Simulation summary

Compound	Symmetry	Case	Functional	Remark	Result	observed
orthorhombic ordered Zr1.5Ti0.5N	Imma	atomic ordering with Ima2 symmetry	DFT (LDA)	-	volume 15 Å³ per atom	-
As4Se4BrClI2	-	2D sheet, uniaxial strain of +0.75% parallel to the shortest primitive vector	HSEsol	-	calculated smallest direct gap 2.031 eV	-
NiAs-type MoN	P63/mmc	-	DFT (PBEsol)	-	lattice constant a 2.897 Å; lattice constant c 5.435 Å; density 9.244 g/cm³; mean distance to the nearest neighbour 2.155 Å	MoN (hexagonal): density 9.18 g/cm³ (theoretical (full) density)
ordered PbS0.5Se0.5	-	2D sheet, +2% in-plane uniaxial strain perpendicular to the shortest lattice vector, other dimensions fixed	DFT (LDA)	doubtful	ionization energy 4.8 eV	-
monoclinic YGa2AlN4	Pm	ε_biax = +1.6% in the (001) plane	DFT (PBEsol)	-	volume 13 Å³ per atom	-
monoclinic Gd2Ag2Ge3	P21/m	-	PBE+U	-	lattice constant a 4.391 Å; lattice constant b 7.174 Å; lattice constant c 9.640 Å; β of the conventional cell 103.1 °	-
trigonal Co5Ag6Au	P3m1	-	PET-OMat-S (machine-learned potential)	-	formation energy 0.3 eV per atom	-
monoclinic ordered Si1.5Ge0.5C	Cc	ε_biax = -1.2% in the (001) plane	DFT (r2SCAN)	-	volume 13 Å³ per atom	-
ferroelectric lithium niobate	-	ε_biax = +2.4% in the (11-20) plane	DFT (PBE)	-	energy relative to the unstrained cell 7.722 meV/atom; mean in-plane stress, positive in tension 4.698 GPa	-
rutile titanium dioxide	-	ε_biax = +1% in the (001) plane	DFT (r2SCAN)	-	energy relative to the unstrained cell 2.432 meV/atom; mean in-plane stress, positive in tension 3.682 GPa	-
trigonal silicon carbide	P3m1	pressurized to 4.5 GPa	PBE0@PBE	-	calculated smallest direct gap 4.568 eV	SiC (3C, F-43m) at ambient pressure: smallest direct gap 6.0 eV (298 K)
HfSi3O8	C2	-	DFT (PBEsol)	-	calculated band gap 5.2 eV	-